## In4 Rh2 Sc5 (space group Pbam, no. 55)
r2SCAN meta-GGA results
computed band-gap energy: 0.0 eV